DFT results

compound & space group & method & result \\
\hline
FO$_{7}$U$_{3}$ & Amm2, No. 38 & r2SCAN+U & fluorine 2p occupation number per atom 5.5; VBM-referenced center of mass of the occupied F 2p partial DOS -4.78 eV \\
BYF & P4/mmm, No. 123 & r²SCAN & barium 5p occupation number per atom 5.9; VBM-referenced center of mass of the occupied Ba 5p partial DOS -8.68 eV; yttrium 4d occupation number per atom 0.9; VBM-referenced center of mass of the occupied Y 4d partial DOS -2.40 eV; fluorine 2p occupation number per atom 5.6; VBM-referenced center of mass of the occupied F 2p partial DOS -1.54 eV \\
CaCl$_{6}$KMn & C2/c, No. 15 & r2SCAN+U+rVV10 & Mn–Cl nearest-neighbor distance 2.32 Å; Ca–Cl nearest-neighbor distance 2.64 Å; K–Cl nearest-neighbor distance 3.03 Å \\
AsLi$_{2}$RbSe$_{4}$ & I$\bar{4}$2m, No. 121 & r2SCAN+rVV10 & average Bader volume of Rb 25.7 Å^3; average Bader volume of Li 4.4 Å^3; average Bader volume of As 17.3 Å^3; average Bader volume of Se 39.8 Å^3 \\
C$_{16}$H$_{32}$N$_{6}$NiO$_{14}$ & P$\bar{1}$, No. 2 & r2SCAN+rVV10 & depth of the other spin channel's band edge below the valence band maximum 0.11 eV; spin splitting between the conduction band edges 0.01 eV \\
MgScSn$_{4}$ & I4/mcm, No. 140 & r²SCAN & mean net atomic charge of Sc from Bader analysis 1.43 e; mean net atomic charge of Mg from Bader analysis 1.54 e; mean net atomic charge of Sn from Bader analysis -0.74 e \\
MgSnO3 & R3c & r²SCAN & mean net atomic charge of Mg from Bader analysis 1.76 e; mean net atomic charge of Sn from Bader analysis 2.56 e; mean net atomic charge of O from Bader analysis -1.44 e \\
SrCr3(BO3)4 & R32 & r2SCAN+U & average Bader volume of Sr 15.3 Å^3; average Bader volume of Cr 7.5 Å^3; average Bader volume of B 1.5 Å^3; average Bader volume of O 12.8 Å^3 \\
SrCu2GeS4 & P3221 & r²SCAN & B/G ratio 1.96; speed of longitudinal sound waves 5.10 km/s; transverse speed of sound 2.81 km/s; average elastic wave velocity v$_{m}$ 3.13 km/s; characteristic Debye temperature Θ 340 K; minimum phonon thermal conductivity 0.79 W/m-K \\
CoIrAsO6 & P-31c & HSE06 & calculated direct band gap 0.62 eV \\
Li2BaGeTe4 & I-42m & r2SCAN+SOC & valence-band spin splitting Δ$_{v}$ 0.00 meV; valence-band spin-splitting strength α$_{v}$ 0.08 eV Å; SOC-induced conduction-band spin splitting 0.00 meV \\
Cr$_{6}$Si$_{6}$Y & Amm2, No. 38 & r²SCAN & electric field gradient (EFG) V$_{zz}$ at yttrium nuclei 1.61 ×10²¹ V/m²; η$_{Q}$(Y) 0.39 \\
PtRh$_{5}$Ta$_{6}$ & Immm, No. 71 & r²SCAN & interband ε$_{2}$ at 0.5 eV 40; interband ε$_{2}$ at 0.75 eV 24; interband ε$_{2}$ at 1 eV 19; interband ε$_{2}$ at 1.25 eV 18; interband ε$_{2}$ at 1.5 eV 17; interband ε$_{2}$ at 2 eV 28 \\
NH$_{4}$CmP$_{4}$O$_{12}$ & C2/c, No. 15 & r²SCAN & ΔH$_{f}$ -2.12 eV atom⁻¹ \\
V5Fe4Ru & P4/mmm & r²SCAN & vanadium 3d density of states at the Fermi energy per eV per vanadium atom 1.25; iron 3d density of states at the Fermi energy per eV per iron atom 0.52; ruthenium 4d density of states at the Fermi energy per eV per ruthenium atom 0.56 \\
BaPdO2 & Cmcm & r²SCAN & average Bader volume of Ba 24.8 Å^3; average Bader volume of Pd 17.9 Å^3; average Bader volume of O 13.9 Å^3 \\
K3Pu2O5F2 & P-1 & r2SCAN+U & Pu–O nearest-neighbor distance 2.09 Å; Pu–F nearest-neighbor distance 2.30 Å; K–F nearest-neighbor distance 2.60 Å; K–O nearest-neighbor distance 2.83 Å \\
GaPd$_{6}$Sb$_{2}$ & P$\bar{6}$2m, No. 189 & r²SCAN & Re(ε) at 633 nm -1.2; Im(ε) at 633 nm 28 \\
AgCuN$_{2}$Sr$_{4}$ & Amm2, No. 38 & r²SCAN & interband ε$_{2}$ at 0.5 eV 3.1; interband ε$_{2}$ at 0.75 eV 1.3; interband ε$_{2}$ at 1 eV 4.9; interband ε$_{2}$ at 1.25 eV 18; interband ε$_{2}$ at 1.5 eV 16; interband ε$_{2}$ at 2 eV 13 \\
AgSr$_{2}$Zn & P2$_{1}$/m, No. 11 & r²SCAN & bare conduction-electron plasma energy E$_{p}$ 3.74 eV; lowest bare plasma energy over all polarisations 2.87 eV; lowest bulk plasmon energy 4.28 eV; extent of the optically clear region above the plasmon energy 0.00 eV; quasi-static Q$_{LSPR}$ (−ε$_{1}$/ε$_{2}$) at 633 nm 1.1; solar energy absorption of an opaque layer 29 % \\
CsErZnTe3 & Cmcm & r2SCAN+rVV10 & unsigned quadrupole coupling constant (QCC) of Zn 7.74 MHz; frequency of the uppermost Zn NQR line 2.20 MHz \\
AlAsSeSi & P3m1, No. 156 & r2SCAN+rVV10 & volume 24.0 Å³/atom \\
Ca$_{2}$P$_{2}$PtRh & Pmc2$_{1}$, No. 26 & r²SCAN & calcium 3d density of states at the Fermi energy per eV per calcium atom 0.30; rhodium 4d density of states at the Fermi energy per eV per rhodium atom 1.22; platinum 5d density of states at the Fermi energy per eV per platinum atom 0.38; phosphorus 3p density of states at the Fermi energy per eV per phosphorus atom 0.72 \\
MnBr$_{2}$·2H$_{2}$O & C2/m, No. 12 & r2SCAN+U+rVV10 shifted to the HSE06 gap & long-wavelength refractive index 1.74; high-frequency relative permittivity 3.03; optical constant n at 589 nm 1.77; Δn(λ → ∞) 0.117; birefringence Δn at 589 nm 0.127; Abbe's number 36 \\